We ran HSE06 on r2SCAN geometries on a Zn atom (bonded to 4 O at 1.88 to 2.16 Å) in InGaZnO4 (amorphous, quench rate = 3 K/ps) (defect-free, quenched sample 7) (remark: such values missed their lab check; a learned potential made the glass; the sign means little, as η is near 1) and found that its quadrupole coupling C_Q of ⁶⁷Zn is -30.4 MHz.
When a Zn atom (bonded to 4 O; 2.56 Å from the defect) at interstitial H (charge -1; as a hydroxyl; nearest metals Zn at 2.4 Å, In at 2.5 Å, Zn at 2.6 Å, In at 2.6 Å and Zn at 2.8 Å) in non-crystalline In-Zn oxide of metal composition In:Zn = 1:3 is calculated with LAK on r2SCAN geometries (remark: such values missed their lab check; a learned potential made the glass; metals trap two of the electrons, and in HSE06 such forms are almost never as stable as charge +1; includes a lasting rearrangement of the glass), the quadrupole coupling C_Q of ⁶⁷Zn is 15.0 MHz.